Simulation summary

crystal & symmetry & method & result \\
\hline
Rh$_5$Sc$_6$Ge & Immm & r²SCAN & Sc 3d partial density of states at the Fermi level per eV per Sc atom 0.24; Rh 4d partial density of states at the Fermi level per eV per Rh atom 0.34; Ge 4s partial density of states at the Fermi level per eV per Ge atom 0.065; Ge 4p partial density of states at the Fermi level per eV per Ge atom 0.32 \\
Sc$_4$SiSe$_3$ & P2/c & r²SCAN & Sc 3d partial density of states at the Fermi level per eV per Sc atom 0.68; Si 3p partial density of states at the Fermi level per eV per Si atom 0.066; Se 4p partial density of states at the Fermi level per eV per Se atom 0.051 \\